Computed values

Formula & Symmetry & Method & Remark & Highest Γ-point phonon frequency [cm-1] \\
\hline
VIr & Pmma & PET-OMAD-S (machine-learned potential) & without LO-TO splitting & 258 \\
Cu$_{3}$In & Pm$\bar{3}$m, No. 221 & HSE & without LO-TO splitting & 196 \\